NiCuIn4, (101) film, about 7 Å thick ({111} on the underlying cubic axes), with Al for the outermost In; r2SCAN meta-GGA; D(E) averaged from about 0.2 eV below to about 0.2 eV above E_F 0.308 states/eV per atom
ScFeGe (P4/nmm), cobalt dopant on an iron site, 1/8 substitution; HSE06 hybrid DFT (remark: doubtful: it includes the strain energy of another functional's geometry); substitutional energy 0.40 eV
ferroelectric orthorhombic zirconia, (110) surface plane, slab thickness = 3.6 Å; r2SCAN meta-GGA; surface energy per unit area 1.21 J/m^2 [experimental value: ZrO2 (amorphous): mean surface energy 0.5 J/m² (surface in air, drop solution calorimetry)]
Sr2AuN (R-3m), (11-20) surface plane, slab thickness = 3.8 Å; rev-vdW-DF2; surface energy per unit area 0.61 J/m^2
La2Pd2Cu (C2/m), Ag substituting for Cu, 1 in 6; TM (remark: doubtful: it includes the strain energy of another functional's geometry); substitutional energy -0.20 eV
Lu2BiO2 (I4/mmm), (101) surface, 3.6 Å film; HSEsol; D(E) averaged from about 0.2 eV below to about 0.2 eV above E_F 0.286 states/eV per atom
Heusler MnCo2Si, magnesium dopant on a silicon site, 1/8 substitution; r2SCAN meta-GGA; a 5.603 Å; mean distance between the dopant and its 8 nearest neighbours 2.501 Å; relative change in volume per atom 0.959 %
LaPd6In (P4/mmm), mercury dopant on an indium site, 1/4 substitution; HSE06 hybrid DFT (remark: doubtful: it includes the strain energy of another functional's geometry); substitutional energy 1.54 eV
Cd3Zn3S2Te4 (Pm); DFT (PBEsol); heat of formation -0.44 eV per atom
ZrTaSn2S8 (P2/m), neutral vacancy on the sulfur sublattice (site 1 of 4), cell size N_atoms = 24; SG4; D(E) averaged from about 0.4 eV below to about 0.4 eV above E_F 0.250 states/eV per atom
Fe2P2O7 (ferrous pyrophosphate) (C2/m), silver dopant on an iron site, 1/6 substitution; PBEsol+DMFT; largest screened d-shell local moment in the paramagnetic phase 3.865 μB; largest instantaneous d-shell moment m_inst 3.882 μB
BiSbSeTe2 (Cm); r2SCAN+D3(BJ); average interlayer spacing 10.21 Å